| Crystal | Space group | Case | Method | Result |
|---|---|---|---|---|
| RhSi | Pnma | added Ir atom, having taken the site of one Rh, which it pushed off | r2SCAN | net Bader charge of iridium -1.51 e; Ir site moment, m(Ir) 0 μB; relaxation volume 21.0 Å^3; minimum Ir-Si distance 2.40 Å; minimum Ir-Rh distance 2.84 Å |
| VN | P-6m2, no. 187 | Ir-for-vanadium substitution | r2SCAN | net Bader charge of iridium 0.63 e; Ir site moment, m(Ir) 0 μB; relaxation volume 3.3 Å^3; minimum Ir-N distance 2.11 Å; minimum Ir-V distance 2.66 Å |
| W | Im-3m | Ir on W's site at the top of the slip by 1/2[11-1] on (112) | r2SCAN | Bader charge of Ir at the site nearest the fault plane -1.30 e; nearest-neighbor distance of Ir on the site nearest the fault plane 2.64 Å; Bader charge of Ir far from the fault -1.32 e; distance between Ir and its closest neighboring atom, far from the fault 2.768 Å; relaxation volume at a bulk-like site far from the fault plane -1.4 Å^3 |
| Ni3Si | Pm-3m | added Ir atom, having taken the site of one Ni, which it pushed off | r2SCAN | net Bader charge of iridium -0.86 e; Ir site moment, m(Ir) 0.06 μB; relaxation volume 23.5 Å^3; minimum Ir-Si distance 2.51 Å; minimum Ir-Ni distance 2.54 Å |